Relaxed structures from a DFT study of Ru on Si's site at the perfect screw dislocation in Si (Fd-3m)

They can include metastable forms and reference structures, such as a clean host or a free molecule. Learned potentials proposed many of the starting structures, and made any amorphous part.

The defect in the dipole's cell (RuSi575, charge -1, net moment 1 μB), relaxed in r2SCAN:
576
Lattice="20.3435 -18.8596 1.9249 19.8426 18.8596 -1.9245 0 0 15.3992" pbc="T T T"
Si 28.897 9.805 -0.94
Si 13.283 8.976 -0.701
Si 26.663 9.063 -0.719
Si 13.279 6.619 -0.631
Si 15.5 9.79 -0.563
Si 24.413 13.008 -0.569
Si 17.764 5.882 -0.463
Si 24.447 5.921 -0.518
Si 19.974 9.042 -0.494
Si 22.197 9.844 -0.53
Si 15.496 12.152 -0.541
Si 22.189 12.203 -0.484
Si 17.72 12.942 -0.455
Si 19.984 6.685 -0.447
Si 17.794 3.526 -0.319
Si 17.698 15.296 -0.329
Si 19.912 16.108 -0.298
Si 19.852 18.459 -0.054
Si 15.736 0.364 -0.028
Si 39.065 0.39 -0.003
Si 13.572 -0.454 0.051
Si 5.598 0.442 0.082
Si 28.79 0.522 0.291
Si 24.644 -3.51 0.391
Si 13.505 -2.815 0.363
Si 5.487 2.787 0.36
Si 34.284 3.304 0.427
Si 26.864 -2.7 0.526
Si 11.32 -3.707 0.648
Si 7.719 3.512 0.608
Si 11.308 -6.027 0.728
Si 7.713 5.889 0.702
Si 29.149 -6.648 0.825
Si 30.031 6.662 0.873
Si 30.022 9.02 0.934
Ru 32.326 2.134 1.002
Si 9.927 6.663 1.044
Si 9.927 9.03 0.961
Si 9.057 -6.694 1.052
Si 31.364 -5.857 1.155
Si 31.343 -3.467 1.226
Si 27.777 5.994 1.196
Si 12.161 9.785 1.174
Si 25.55 9.845 1.25
Si 12.206 2.679 1.349
Si 27.77 3.674 1.282
Si 14.41 5.85 1.34
Si 25.547 12.21 1.306
Si 14.361 12.99 1.34
Si 6.765 -2.666 1.383
Si 33.529 -2.601 1.433
Si 16.632 6.654 1.435
Si 23.328 6.704 1.415
Si 16.623 9.014 1.378
Si 23.322 9.062 1.378
Si 18.847 9.811 1.428
Si 4.545 -3.488 1.501
Si 14.427 3.49 1.491
Si 21.108 5.903 1.485
Si 18.837 12.167 1.465
Si 21.057 12.969 1.463
Si 10.288 -0.551 1.605
Si 18.92 2.737 1.639
Si 25.579 2.791 1.551
Si 21.134 3.546 1.62
Si 21.028 15.323 1.598
Si 33.475 -0.168 1.669
Si 25.503 0.431 1.844
Si 23.337 -0.384 1.92
Si 2.199 0.417 1.904
Si 12.406 0.354 1.884
Si 18.989 0.385 1.904
Si 35.752 0.399 1.905
Si 16.783 -0.432 1.955
Si 6.679 -0.34 2.029
Si 19.151 -16.119 2.186
Si 21.364 -15.307 2.205
Si 21.275 -3.547 2.208
Si 16.831 -2.786 2.187
Si 35.634 2.735 2.249
Si 21.345 -12.952 2.337
Si 19.079 -6.718 2.341
Si 21.298 -5.904 2.348
Si 14.62 -3.594 2.293
Si 23.486 -2.728 2.251
Si 4.36 3.575 2.287
Si 16.833 -12.277 2.389
Si 23.564 -12.149 2.409
Si 16.853 -9.905 2.433
Si 23.565 -9.79 2.44
Si 19.077 -9.081 2.386
Si 14.631 -5.949 2.425
Si 14.608 -13.149 2.488
Si 25.791 -6.624 2.508
Si 10.156 -2.776 2.515
Si 31.101 3.586 2.549
Si 12.414 -9.099 2.636
Si 25.785 -8.98 2.574
Si 12.417 -6.751 2.639
Si 28.039 -3.483 2.571
Si 28.027 -5.851 2.691
Si 8.816 2.869 2.655
Si 28.797 0.585 2.814
Si 31.114 5.905 2.773
Si 8.713 0.563 2.932
Si 28.895 9.823 2.918
Si 7.937 -5.872 3.043
Si 11.061 5.856 3.037
Si 32.505 -6.718 3.077
Si 28.909 2.891 3.148
Si 13.276 9.011 3.148
Si 7.948 -3.502 3.158
Si 30.25 -2.744 3.188
Si 11.064 3.488 3.181
Si 13.285 6.646 3.221
Si 26.665 6.715 3.173
Si 26.664 9.071 3.158
Si 24.442 5.93 3.34
Si 15.496 9.814 3.273
Si 22.195 9.837 3.316
Si 15.481 12.181 3.284
Si 24.411 12.996 3.269
Si 34.679 -3.485 3.354
Si 17.758 5.872 3.382
Si 19.979 6.678 3.398
Si 19.972 9.035 3.351
Si 22.188 12.194 3.361
Si 17.713 12.95 3.393
Si 36.92 -2.767 3.529
Si 3.396 -2.719 3.482
Si 15.567 2.7 3.474
Si 17.784 3.515 3.525
Si 24.459 3.575 3.469
Si 17.687 15.304 3.519
Si 22.248 2.768 3.57
Si 19.902 16.111 3.554
Si 26.77 -0.331 3.72
Si 3.243 -0.378 3.819
Si 36.893 -0.42 3.774
Si 15.607 0.356 3.83
Si 22.29 0.416 3.831
Si 39.095 0.392 3.83
Si 32.471 0.487 3.773
Si 19.839 18.461 3.824
Si 13.382 -0.461 3.932
Si 20.101 -0.403 3.859
Si 5.409 0.435 3.9
Si 22.492 -16.093 4.103
Si 18.019 -15.333 4.14
Si 17.951 -3.573 4.127
Si 20.161 -2.756 4.103
Si 30.397 -0.519 4.095
Si 24.636 -3.485 4.237
Si 13.491 -2.806 4.212
Si 5.473 2.794 4.211
Si 18.006 -12.985 4.284
Si 24.687 -12.931 4.336
Si 20.225 -12.179 4.271
Si 20.219 -9.824 4.311
Si 22.441 -9.018 4.35
Si 15.754 -6.735 4.337
Si 22.437 -6.659 4.297
Si 17.97 -5.929 4.259
Si 34.512 3.497 4.258
Si 13.521 -12.259 4.445
Si 15.75 -9.093 4.371
Si 24.659 -5.848 4.389
Si 26.854 -2.659 4.352
Si 32.256 2.781 4.39
Si 26.91 -12.147 4.505
Si 13.536 -9.904 4.513
Si 26.911 -9.792 4.515
Si 11.26 -3.531 4.463
Si 7.659 3.685 4.494
Si 11.267 -5.906 4.563
Si 7.67 6.005 4.567
Si 29.147 -6.676 4.679
Si 29.14 -9.035 4.757
Si 30 6.689 4.75
Si 9.929 9.03 4.812
Si 30.01 9.039 4.804
Si 9.051 -6.673 4.912
Si 9.923 6.671 4.89
Si 31.399 -6.001 4.993
Si 31.411 -3.679 5.052
Si 27.792 5.895 5.065
Si 12.158 9.785 5.051
Si 25.533 9.871 5.101
Si 6.775 -2.7 5.203
Si 12.217 2.651 5.228
Si 27.792 3.521 5.165
Si 14.41 5.838 5.186
Si 16.623 9.014 5.214
Si 23.314 9.066 5.231
Si 25.532 12.224 5.162
Si 14.376 12.937 5.216
Si 4.553 -3.506 5.338
Si 33.588 -2.758 5.316
Si 14.437 3.474 5.345
Si 21.099 5.908 5.336
Si 16.631 6.652 5.279
Si 23.318 6.709 5.268
Si 18.85 9.808 5.274
Si 18.841 12.166 5.308
Si 21.064 12.971 5.308
Si 25.57 2.79 5.405
Si 21.039 15.328 5.44
Si 8.693 0.531 5.453
Si 18.909 2.74 5.487
Si 21.122 3.553 5.47
Si 33.656 -0.392 5.597
Si 6.574 -0.374 5.733
Si 18.968 0.386 5.731
Si 25.68 0.444 5.661
Si 35.832 0.378 5.746
Si 16.779 -0.435 5.759
Si 23.458 -0.372 5.761
Si 2.202 0.414 5.806
Si 12.303 0.323 5.879
Si 19.157 -16.119 6.024
Si 21.371 -15.314 6.05
Si 16.825 -2.786 6.027
Si 14.615 -3.598 6.138
Si 21.288 -3.531 6.061
Si 23.503 -2.715 6.109
Si 35.666 2.713 6.11
Si 4.357 3.572 6.142
Si 21.351 -12.958 6.184
Si 16.879 -12.211 6.234
Si 19.097 -9.052 6.237
Si 19.092 -6.696 6.194
Si 21.311 -5.887 6.2
Si 14.656 -13.01 6.336
Si 23.571 -12.156 6.259
Si 16.876 -9.856 6.283
Si 23.564 -9.799 6.289
Si 14.631 -5.953 6.266
Si 25.791 -9.014 6.417
Si 12.409 -6.737 6.441
Si 25.785 -6.651 6.351
Si 28.008 -3.494 6.39
Si 8.822 2.754 6.362
Si 12.406 -9.095 6.458
Si 28.01 -5.862 6.533
Si 10.166 -2.886 6.51
Si 31.116 3.512 6.492
Si 30.369 -0.557 6.621
Si 31.13 5.872 6.601
Si 10.269 -0.579 6.784
Si 28.889 9.824 6.781
Si 7.92 -5.867 6.906
Si 30.257 -2.867 6.895
Si 11.042 5.848 6.881
Si 32.501 -6.72 6.977
Si 7.918 -3.501 7.039
Si 11.03 3.479 7.004
Si 26.65 6.729 6.988
Si 13.283 8.97 6.994
Si 26.655 9.077 6.987
Si 28.909 2.782 7.105
Si 13.279 6.615 7.066
Si 15.504 9.776 7.126
Si 15.504 12.131 7.14
Si 24.414 13.006 7.133
Si 34.7 -3.565 7.244
Si 17.763 5.887 7.236
Si 24.437 5.929 7.187
Si 19.973 9.042 7.206
Si 22.198 9.843 7.172
Si 22.188 12.202 7.216
Si 17.722 12.935 7.241
Si 3.416 -2.723 7.324
Si 15.585 2.71 7.334
Si 24.449 3.574 7.324
Si 19.985 6.685 7.255
Si 36.917 -2.777 7.39
Si 22.238 2.769 7.415
Si 17.796 3.53 7.383
Si 17.701 15.29 7.365
Si 19.913 16.104 7.398
Si 32.405 0.352 7.5
Si 22.286 0.415 7.638
Si 19.852 18.456 7.644
Si 3.377 -0.378 7.678
Si 20.08 -0.402 7.687
Si 26.664 -0.367 7.7
Si 36.87 -0.429 7.661
Si 15.737 0.366 7.673
Si 39.061 0.388 7.698
Si 13.573 -0.453 7.751
Si 5.601 0.437 7.783
Si 20.153 -2.753 7.949
Si 22.488 -16.092 7.962
Si 18.036 -15.337 7.987
Si 17.942 -3.566 7.974
Si 28.784 0.546 7.96
Si 18.01 -12.984 8.13
Si 20.229 -12.181 8.117
Si 22.436 -6.664 8.147
Si 17.965 -5.922 8.109
Si 24.643 -3.504 8.088
Si 13.506 -2.813 8.063
Si 5.484 2.782 8.061
Si 34.524 3.467 8.103
Si 24.689 -12.932 8.196
Si 20.222 -9.825 8.159
Si 15.751 -9.084 8.225
Si 22.442 -9.021 8.198
Si 15.746 -6.727 8.19
Si 24.658 -5.863 8.236
Si 26.863 -2.693 8.223
Si 13.525 -12.23 8.307
Si 11.321 -3.705 8.35
Si 32.303 2.651 8.255
Si 7.716 3.508 8.308
Si 26.904 -12.13 8.403
Si 13.524 -9.867 8.365
Si 26.906 -9.779 8.392
Si 11.308 -6.025 8.43
Si 7.709 5.883 8.402
Si 29.141 -6.67 8.523
Si 29.142 -9.034 8.608
Si 30.021 6.665 8.601
Si 9.924 6.653 8.745
Si 9.923 9.017 8.661
Si 30.024 9.023 8.654
Si 9.054 -6.681 8.765
Si 31.358 -5.902 8.855
Si 31.352 -3.531 8.933
Si 27.765 6.006 8.898
Si 12.159 9.762 8.876
Si 27.759 3.688 8.985
Si 14.409 5.851 9.041
Si 25.551 9.847 8.961
Si 25.546 12.211 9.012
Si 6.766 -2.672 9.086
Si 12.206 2.679 9.05
Si 16.631 6.656 9.136
Si 23.331 6.705 9.125
Si 16.621 9.015 9.079
Si 23.321 9.063 9.084
Si 18.846 9.81 9.129
Si 14.384 12.897 9.053
Si 4.545 -3.49 9.202
Si 33.582 -2.798 9.177
Si 14.427 3.491 9.192
Si 21.109 5.905 9.191
Si 18.835 12.166 9.166
Si 21.056 12.969 9.163
Si 10.288 -0.552 9.307
Si 18.922 2.741 9.345
Si 25.574 2.796 9.251
Si 21.138 3.548 9.332
Si 21.027 15.323 9.299
Si 33.474 -0.455 9.44
Si 25.502 0.435 9.541
Si 23.337 -0.381 9.618
Si 2.199 0.415 9.603
Si 12.407 0.354 9.585
Si 18.989 0.388 9.607
Si 35.701 0.357 9.591
Si 16.783 -0.431 9.657
Si 6.681 -0.344 9.731
Si 19.155 -16.121 9.881
Si 21.367 -15.308 9.903
Si 21.277 -3.541 9.907
Si 16.832 -2.785 9.888
Si 23.487 -2.724 9.949
Si 21.345 -12.953 10.036
Si 19.087 -6.704 10.041
Si 21.305 -5.896 10.048
Si 14.621 -3.592 9.995
Si 35.654 2.697 9.975
Si 4.356 3.571 9.988
Si 16.879 -12.226 10.083
Si 23.563 -12.151 10.109
Si 16.873 -9.867 10.132
Si 23.563 -9.793 10.14
Si 19.095 -9.061 10.085
Si 14.632 -5.948 10.127
Si 14.655 -13.03 10.182
Si 25.786 -6.632 10.207
Si 10.156 -2.777 10.218
Si 12.416 -9.098 10.342
Si 25.782 -8.987 10.273
Si 12.418 -6.749 10.342
Si 28.032 -3.501 10.261
Si 28.022 -5.867 10.387
Si 8.814 2.868 10.355
Si 31.18 3.454 10.351
Si 31.16 5.82 10.447
Si 28.798 0.561 10.472
Si 8.713 0.561 10.633
Si 28.912 9.793 10.649
Si 11.059 5.854 10.739
Si 32.505 -6.748 10.781
Si 7.94 -5.877 10.76
Si 28.923 2.86 10.817
Si 7.949 -3.505 10.867
Si 30.244 -2.784 10.871
Si 11.062 3.486 10.882
Si 13.283 6.642 10.925
Si 26.68 6.707 10.892
Si 13.276 9.006 10.855
Si 26.67 9.064 10.866
Si 24.454 5.927 11.049
Si 15.5 9.797 10.991
Si 22.193 9.838 11.02
Si 15.49 12.158 11.015
Si 24.409 12.997 10.973
Si 34.724 -3.619 11.077
Si 17.756 5.875 11.086
Si 19.978 6.679 11.102
Si 19.97 9.036 11.054
Si 22.186 12.196 11.064
Si 17.715 12.946 11.098
Si 36.926 -2.788 11.229
Si 3.395 -2.72 11.183
Si 15.566 2.7 11.175
Si 17.782 3.517 11.228
Si 24.489 3.572 11.19
Si 17.69 15.301 11.226
Si 22.268 2.768 11.28
Si 19.904 16.11 11.257
Si 26.774 -0.342 11.407
Si 3.244 -0.378 11.518
Si 36.88 -0.435 11.464
Si 15.607 0.356 11.531
Si 22.297 0.416 11.535
Si 32.503 0.356 11.482
Si 39.085 0.381 11.522
Si 19.836 18.46 11.52
Si 13.382 -0.462 11.634
Si 20.105 -0.401 11.56
Si 5.409 0.435 11.599
Si 22.487 -16.096 11.805
Si 18.027 -15.353 11.843
Si 17.952 -3.573 11.828
Si 20.163 -2.755 11.804
Si 30.379 -0.566 11.754
Si 24.634 -3.489 11.933
Si 13.491 -2.808 11.913
Si 5.473 2.795 11.911
Si 18.002 -12.996 11.987
Si 24.683 -12.934 12.037
Si 20.222 -12.186 11.973
Si 20.217 -9.828 12.013
Si 15.755 -6.735 12.04
Si 22.436 -6.662 11.997
Si 17.972 -5.929 11.96
Si 26.852 -2.669 12.042
Si 34.519 3.452 11.973
Si 15.756 -9.093 12.075
Si 22.439 -9.022 12.051
Si 24.658 -5.852 12.088
Si 13.542 -12.259 12.163
Si 26.906 -12.153 12.205
Si 13.54 -9.904 12.219
Si 26.906 -9.798 12.215
Si 11.26 -3.534 12.165
Si 32.308 2.644 12.214
Si 7.658 3.686 12.195
Si 11.268 -5.91 12.268
Si 7.67 6.006 12.268
Si 29.14 -6.689 12.378
Si 29.135 -9.046 12.456
Si 30.074 6.553 12.49
Si 30.044 8.946 12.514
Si 9.929 9.033 12.514
Si 9.059 -6.693 12.627
Si 9.922 6.673 12.591
Si 31.392 -6.026 12.691
Si 31.4 -3.71 12.745
Si 27.828 5.862 12.768
Si 12.157 9.79 12.756
Si 25.535 9.867 12.804
Si 6.773 -2.696 12.905
Si 12.215 2.65 12.928
Si 27.889 3.491 12.896
Si 14.409 5.838 12.889
Si 16.623 9.011 12.929
Si 23.315 9.064 12.931
Si 25.533 12.222 12.862
Si 14.371 12.949 12.939
Si 4.551 -3.504 13.04
Si 33.607 -2.876 12.994
Si 14.434 3.474 13.045
Si 21.101 5.907 13.036
Si 16.631 6.65 12.987
Si 23.321 6.706 12.97
Si 18.848 9.81 12.977
Si 18.841 12.167 13.013
Si 21.063 12.973 13.011
Si 25.635 2.78 13.118
Si 21.039 15.33 13.144
Si 33.7 -0.546 13.243
Si 8.693 0.532 13.154
Si 18.912 2.738 13.187
Si 21.126 3.551 13.171
Si 6.573 -0.372 13.434
Si 18.969 0.385 13.432
Si 25.701 0.434 13.364
Si 35.826 0.358 13.44
Si 16.78 -0.437 13.459
Si 23.471 -0.375 13.461
Si 2.2 0.415 13.502
Si 12.302 0.324 13.579
Si 19.146 -16.132 13.738
Si 16.824 -2.789 13.728
Si 21.362 -15.321 13.754
Si 14.615 -3.603 13.839
Si 21.29 -3.533 13.762
Si 23.507 -2.718 13.809
Si 4.357 3.574 13.842
Si 21.344 -12.965 13.888
Si 16.873 -12.23 13.94
Si 19.093 -9.06 13.939
Si 19.09 -6.702 13.895
Si 21.31 -5.891 13.9
Si 35.62 2.683 13.865
Si 23.565 -12.16 13.961
Si 16.873 -9.87 13.986
Si 23.56 -9.804 13.99
Si 14.63 -5.96 13.969
Si 14.655 -13.045 14.053
Si 25.787 -9.019 14.118
Si 12.408 -6.749 14.144
Si 25.781 -6.657 14.051
Si 27.993 -3.505 14.081
Si 8.823 2.756 14.062
Si 12.411 -9.109 14.166
Si 28.004 -5.868 14.23
Si 10.165 -2.885 14.209
Si 30.297 -0.583 14.246
Si 31.2 5.679 14.365
Si 10.269 -0.579 14.483
Si 31.388 3.228 14.543
Si 7.92 -5.866 14.605
Si 30.239 -2.879 14.574
Si 11.043 5.851 14.582
Si 32.499 -6.712 14.684
Si 7.917 -3.5 14.738
Si 11.031 3.482 14.704
Si 26.666 6.712 14.683
Si 32.365 0.323 14.931
Si 29.015 2.749 14.868
Si 34.69 -3.545 14.975
Si 3.415 -2.72 15.025
Si 15.584 2.708 15.032
Si 24.469 3.565 15.015
Si 36.915 -2.773 15.097
Si 22.251 2.764 15.109
Si 22.292 0.41 15.336
Si 3.374 -0.376 15.377
Si 20.084 -0.405 15.385
Si 26.672 -0.377 15.41
Si 36.877 -0.424 15.36
Si 20.153 -2.757 15.649
Si 22.487 -16.091 15.664
Si 18.001 -15.362 15.702
Si 17.942 -3.571 15.674
Si 17.994 -13.008 15.841
Si 20.214 -12.193 15.821
Si 22.432 -6.67 15.848
Si 17.962 -5.929 15.809
Si 24.69 -12.928 15.896
Si 20.214 -9.837 15.862
Si 15.747 -9.098 15.928
Si 22.435 -9.027 15.9
Si 15.745 -6.739 15.891
Si 24.655 -5.867 15.937
Si 13.528 -12.261 16.027
Si 26.906 -12.124 16.103
Si 13.524 -9.892 16.069
Si 26.911 -9.771 16.092
Si 29.147 -9.017 16.308
